Computed values

* Cd5HgTe6 (P31m): r²SCAN theoretical band-gap energy 0.89 eV